Computed values

Crystal  System  Functional  Remark  Log10 of the uptake rate on Ir(111) over that on SiO2 (150 °C)
clean iridium (111) versus OH-terminated amorphous SiO2 (4.1 OH/nm²)  initial uptake of tricarbonyl(trimethylenemethane)ruthenium with no inhibitor, precursor supplied at 10 Pa  transition-state theory on r²SCAN+rVV10 (no better than guessing on published processes)  this method missed its lab check on sticking probabilities; first steps on ideal surfaces, not a film's selectivity; one patch of a glass that a learned potential made; the reference surface relaxed to a lower form; the slab has a lower form; this approach missed its lab check on selectivity; uptake on Ir(111) may be too high  7.6